First-principles data

At the r²SCAN level, tetragonal Hg1 In4 Zr5 (space group P4/mmm) shows an electronic DOS at the Fermi energy of 0.60 per eV per atom.
At the r²SCAN level, cubic Fe4 W1 Zr1 (space group F$\bar{4}$3m) shows an electronic DOS at the Fermi energy of 0.94 per eV per atom.
According to r²SCAN, orthorhombic Al1 Pt2 Sr2 (space group Fdd2) has an electronic DOS at the Fermi energy of 0.46 per eV per atom.
According to r²SCAN, orthorhombic Cu4 La3 Mg4 (space group Immm) has an electronic DOS at the Fermi energy of 0.73 per eV per atom.
At the r²SCAN level, Ta2Nb4Si3C3 (space group C2/c) shows an electronic DOS at the Fermi energy of 0.29 per eV per atom.
At the r²SCAN level, hexagonal Bi1 C2 In1 Nb4 (space group P$\bar{6}$m2) shows an electronic DOS at the Fermi energy of 0.42 per eV per atom.
At the r²SCAN level, trigonal Fe4 Ga3 Ti2 (space group P$\bar{3}$m1) shows an electronic DOS at the Fermi energy of 0.51 per eV per atom.
According to r²SCAN, cubic Eu1 F3 Fr1 (space group Pm$\bar{3}$m) has an electronic DOS at the Fermi energy of 0.23 per eV per atom.
At the r²SCAN level, tetragonal Ga2 Nb1 Rh5 Y2 (space group P4/mbm) shows an electronic DOS at the Fermi energy of 0.37 per eV per atom.
At the r²SCAN level, cubic Fe1 Ga6 Ge6 Y4 (space group Im$\bar{3}$m) shows an electronic DOS at the Fermi energy of 0.31 per eV per atom.
According to r²SCAN, tetragonal Hf4 Rh1 Ru3 (space group I4/mmm) has an electronic DOS at the Fermi energy of 0.49 per eV per atom.
At the r2SCAN+U level, CoO2 (space group Pnnm) shows an electronic DOS at the Fermi energy of 0.021 per eV per atom.
According to r²SCAN, monoclinic Li1 O4 Os1 (space group P2/c) has an electronic DOS at the Fermi energy of 0.31 per eV per atom.
At the r²SCAN level, TiVFeRu (space group P4mm) shows an electronic DOS at the Fermi energy of 0.68 per eV per atom.
At the r2SCAN+rVV10 level, triclinic Br1 Cl3 Cu1 (space group P$\bar{1}$) shows an electronic DOS at the Fermi energy of 0.092 per eV per atom.
At the r²SCAN level, orthorhombic Al3 Ca2 (space group Fdd2) shows an electronic DOS at the Fermi energy of 0.46 per eV per atom.
At the r²SCAN level, monoclinic Ge1 Ni2 Zr2 (space group C2/c) shows an electronic DOS at the Fermi energy of 0.84 per eV per atom.
According to r²SCAN, tetragonal Os2 Pu1 Si2 (space group I4/mmm) has an electronic DOS at the Fermi energy of 0.76 per eV per atom.
According to r²SCAN, hexagonal Cu1 Pb1 Sm1 (space group P6$_3$/mmc) has an electronic DOS at the Fermi energy of 0.27 per eV per atom.
According to r²SCAN, La4Ni2Ag (space group Cmcm) has an electronic DOS at the Fermi energy of 0.80 per eV per atom.
At the r²SCAN level, orthorhombic La6 Mg5 Sb1 (space group Cmmm) shows an electronic DOS at the Fermi energy of 0.78 per eV per atom.
According to r²SCAN, tetragonal Co4 Ni1 Sc5 (space group P4/mmm) has an electronic DOS at the Fermi energy of 0.37 per eV per atom.
At the r²SCAN level, monoclinic N6 Ti5 Zr1 (space group C2/m) shows an electronic DOS at the Fermi energy of 0.42 per eV per atom.
At the r²SCAN level, NiPdZnIn (space group F-43m) shows an electronic DOS at the Fermi energy of 0.43 per eV per atom.